Computed values

tetragonal Ba$_{2}$CuWO$_{6}$ in I4/mmm was studied in GGA-PBEsol, where its formation enthalpy equals -2.35 eV atom⁻¹.